DFT results

compound  symmetry  method  result
tetragonal Ni4Pd5Ag  P4/mmm, #123  r2SCAN meta-GGA  magnetic moment 0.5 μB per atom
FrGeF5  Imma  r2SCAN meta-GGA  electron effective mass 0.58 electron masses